We ran PBE0-D3(BJ)/SMD//B3LYP-D4 on the aqueous cleavage of the Hf-O bond of Hf(OH)3-OHf(OH)3 (a cluster model of HfO2) by F⁻ (6 further explicit waters, etchant at 1 mol/L, a path on which the metal first binds the new group) (remark: this method missed its lab check; the change with temperature is unreliable; the metal has fewer neighbors than in many solids, so may react far more easily than its film; the metal may hold too few waters; ωB97M-V's barriers on metals are below measured ones; forms with a further bridge, which can be much lower, were left out) and found that its log10 of the Eyring rate per bond in s⁻¹ (80 °C, 1 mol/L of etchant) is 5.2. When the Ge–Si oxidation reaction between HO2⁻ and the Ge(OH)3–SiH3 molecular cluster model of SiGe in aqueous solution (stepwise oxidation mechanism, 3 additional explicit waters, etchant concentration 1 mol/L) is calculated with PBE0-D3(BJ)/SMD//B3LYP-D4 (remark: this method missed its lab check; the change with temperature is unreliable; ωB97M-V's barriers for Ge and SiGe are far above those from measured etch rates), the log10 of the Eyring rate per bond in s⁻¹ (80 °C, 1 mol/L of etchant) is 3.3.